Calculations on LaNi3 (R-3m) with DFT-PBEsol yield a net magnetization of 0.00 μB per atom. Calculations on YFe2Br (P-3m1) with r2SCAN+rVV10 (remark: the magnetic order is undecided) yield a net magnetization of 1.08 μB per atom. With r2SCAN+rVV10, we obtain for V3O7 (P21/m) (remark: the magnetic order is undecided) a net magnetization of 0.10 μB per atom. Calculations on TiTa2Os2 (I4/mmm) with DFT-PBE yield a net magnetization of 0.00 μB per atom.